DFT results

Within LDA, CuIn$_3$Sb$_2$S$_2$ (P$\bar{4}$m2) is found to have a density of states within about 0.2 eV of the Fermi level of 0.162 states/eV per atom, a shear modulus (Hill average) of 19.34 GPa, a Young's modulus (Hill average) of 52.24 GPa, an elastic constant C11 of 97.76 GPa, an elastic constant C12 of 39.08 GPa and an elastic constant C13 of 49.78 GPa.
In the lab, BaSi2 (Pnma) shows a Debye temperature of 260 K. Within PBEsol, trigonal BaSi$_2$ is found to have an elastic Debye temperature of 342.0 K.
Within r²SCAN, Pb$_6$S$_3$SeTe$_2$ (C2/m) is found to have a formation energy of -0.61 eV per atom.
Within HISS, TaNbRu (I4mm) is found to have a density of states within about 0.2 eV of the Fermi level of 0.466 states/eV per atom and a mean Fermi velocity of 5.628 10⁵ m/s.